Compound & Space group & Case & Functional & Remark & Result \\
\hline
Sn$_2$Si$_4$CGe$_5$ & No. 146 & Sb$_\text{Sn}$ center (next to 4 Ge), with 12.5% antimony & r2SCAN+SOC & - & mean density of states in a window of roughly ±0.4 eV centred on E$_F$ 0.174 states/eV per atom \\
SrSiO$_3$ (strontium metasilicate) & No. 33 & (010) surface plane, 16.9 Å slab & optB86b-vdW & doubtful: it includes the strain energy of another functional's geometry & specific surface energy 0.69 J m⁻² \\
half-Heusler TiPtGe & F-43m & Mo substituting for Ge, 1 in 8 & HSE06 hybrid DFT & - & computed widest gap in the density of states around E$_F$ 1.032 eV; computed highest occupied to lowest unoccupied eigenvalue gap 1.032 eV; total spin magnetic moment of the cell 2 μ_B; largest local magnetic moment (spin contribution) 1.361 μ_B \\
In$_6$AuAg$_2$Ni$_3$Pd$_3$ & No. 146 & - & DFT (PBEsol) & - & atomic volume 17.7 Å³ per atom \\
francium copper fluoride (Fr$_2$CuF$_6$) & No. 225 & Cl$_\text{F}$ center, 1 of 24 replaced & DFT (PBEsol) & doubtful: the cells may differ in a second way, such as a distortion that only some of them made, so their differences needn't come from the stated change & mean density of states in a window of roughly ±0.4 eV centred on E$_F$ 0.352 states/eV per atom \\
HfPd$_3$Al$_2$ intermetallic & No. 164 & - & DFT (PBEsol) & - & mean density of states in a window of roughly ±0.4 eV centred on E$_F$ 0.465 states/eV per atom; arithmetic mean of the Voigt and Reuss shear moduli 36.33 GPa; modulus of elasticity (Hill average) 101.7 GPa; elastic constant C$_{11}$ 227.5 GPa; elastic constant C$_{12}$ 138.3 GPa; elastic constant C$_{13}$ 147.2 GPa \\
BaSbO$_2$Cl & No. 63 & - & r2SCAN+D3(BJ) & - & ΔE$_f$ -2.38 eV/atom \\
double perovskite MoFeCa$_2$O$_6$(010) & - & 8.3 Å slab & DFT (PBEsol) & - & average nearest-neighbor distance 1.959 Å; height difference between the highest and lowest nuclei in the film 7.382 Å; minimum nearest-neighbour distance 1.798 Å \\
lanthanum gold germanide (La$_2$AuGe) & No. 123 & (110) surface plane, 5.1 Å slab & r2SCAN meta-GGA & - & WF 3.00 eV \\
Ti3Ta2NbRu6 & P4mm & W substituting for Ta (site 2 of 2), 1 in 4 & optB88-vdW & doubtful: it includes the strain energy of another functional's geometry & substitutional energy 1.27 eV \\
Mn$_2$Zn$_5$ intermetallic & No. 15 & (100) surface plane, 11.7 Å slab & r2SCAN meta-GGA & not the ground state & average nearest-neighbor distance 2.590 Å; height difference between the highest and lowest nuclei in the film 10.75 Å; minimum nearest-neighbour distance 2.526 Å \\
Mn$_3$Fe$_9$CoNi$_2$ intermetallic & No. 8 & - & DFT (PBEsol) & doubtful & ΔE$_f$ 0.04 eV/atom \\
La$_5$Si$_3$O & No. 193 & B$_\text{O}$ center, 1 of 4 replaced & HSE06 hybrid DFT & - & mean density of states in a window of roughly ±0.4 eV centred on E$_F$ 0.410 states/eV per atom \\
gallium aluminum selenide (GaAlSe$_3$) & No. 36 & - & TASK & - & computed band-gap energy 3.03 eV \\
La$_2$PdCu$_3$Al$_4$ intermetallic & No. 115 & Si$_\text{Al}$ center (site 1 of 3), 1 of 16 replaced & SevenNet-0 (machine-learned potential) & - & substitutional energy -0.10 eV \\
potassium plutonium chloride (K$_2$PuCl$_6$) & No. 12 & (110) surface plane, 17.6 Å slab & LDA+U & - & net magnetization 0.44 μ_B/atom \\